compound	symmetry	method	computed lowest direct G₀W₀ quasiparticle gap including SOC [eV]	computed G0W0+SOC direct–fundamental gap difference [eV]
Ba2AsCl	R-3m	G0W0@r2SCAN (with r2SCAN's spin-orbit coupling added)	2.18	0.04
Cd2At2IO9(IO3)	P21	G0W0@r2SCAN (with r2SCAN's spin-orbit coupling added)	4.09	0.06
Zn(NH3)CN2	Fdd2	G0W0@r2SCAN (with r2SCAN's spin-orbit coupling added)	5.70	0.00
Ga3I2Br	Cm	G0W0@r2SCAN (with r2SCAN's spin-orbit coupling added)	1.46	0.00
AgSbP2Se6	R3	G0W0@r2SCAN (with r2SCAN's spin-orbit coupling added)	2.13	0.13
Cs2InBiH2	Imm2	G0W0@r2SCAN (with r2SCAN's spin-orbit coupling added)	1.93	0.02
Bi4ZrTi2O12	Aea2	G0W0@r2SCAN (with r2SCAN's spin-orbit coupling added)	4.21	0.20
LiScS2	R-3m	G0W0@r2SCAN	4.24	1.12
Ra2AsCl	R-3m	G0W0@r2SCAN (with r2SCAN's spin-orbit coupling added)	2.14	0.07
ordered Mg0.5Zn0.5Te	P-4m2	G0W0@r2SCAN (with r2SCAN's spin-orbit coupling added)	2.82	0.00
K2F3	I4/mmm	G0W0@r2SCAN (without spin-orbit coupling, for such light atoms)	5.39	0.02
α-PbO2-type CaCl2	-	G0W0@r2SCAN	8.97	0.00
CaZn2N2	P-3m1	G0W0@r2SCAN (with r2SCAN's spin-orbit coupling added)	1.91	0.00